Ga3O(NO2)3(NO3)4 [#146] was studied in r2SCAN, where its magnetic moment equals 0.00 μB per atom.